Computed values

I41/amd TiO2 (anatase) as a freestanding (101) slab 6 cation layers thick, 2 × 1 lateral supercell, no passivation, Sc_Ti ×2 and V_O ×1 per 39 Å² cell, dopants in the outermost cation plane; one-shot HSE06 on r2SCAN+rVV10 orbitals and geometries (remark: the same calculation in r2SCAN+rVV10 missed its lab check); segregation energy from the film's middle (negative if favorable) 0.106 eV per Sc